gaseous RhOCl(CO)
functional: r²SCAN-D4//ωB97X-D3(BJ)
remark: the singlet is spin-contaminated, so the true gap may be twice this
singlet–triplet splitting E(S) − E(T): 24.6 kJ/mol